First-principles data

With PBEsol at r2SCAN's lattice, we obtain for Na_Ca-H_i in α-calcium fluoride (charge 0, C2v symmetry, local vibrational mode: the highest of 4, an asymmetric F-H-F stretch) a harmonic wavenumber ν̃ of 1745 cm-1.

Calculations on the band of the Hf-O stretch of OH bonded to Hf (mixed with the bend of OH bonded to Hf; the lower in wavenumber of 2 such; 2 modes per cell) at the reacting site before the step Hf-O-H* + ZrCl4 → Hf-O-ZrCl3* + HCl (earlier: HfCl4 binds at O-H and loses Cl as HCl, then H2O replaces the grafted group's Cl with OH, releasing HCl (three times)) on α-cristobalite SiO2(101) surface with 4.9 single silanol groups per nm² (1.6 nm² supercell) with DFT-PBEsol (remark: such values missed their lab check in r2SCAN+rVV10) yield a mean harmonic wavenumber weighted by IR intensity of 531 cm-1.